DFT results

Calculations on LaOs₂Zn₂C (space group P4/mmm, tetragonal) with vdW-DF-cx yield a density of states within about 0.2 eV of the Fermi level of 0.535 states/eV per atom, a shear modulus (Hill average) of 102.8 GPa, a Young's modulus (Hill average) of 260.1 GPa, an elastic constant C11 of 416.5 GPa, an elastic constant C12 of 105.0 GPa and an elastic constant C13 of 94.86 GPa.